DFT results

We ran rev-vdW-DF2 on SiCl2I2 adsorbed on Si-terminated t-MoSi2(112) (remark: this method missed its lab check on binding energies; an adsorbate has partly split) and found that its harmonic free energy of adsorption at 10 Pa and 200 °C is 0.29 eV, its harmonic free energy of adsorption at 10 Pa and 300 °C is 0.53 eV and its harmonic free energy of adsorption at 10 Pa and 400 °C is 0.78 eV.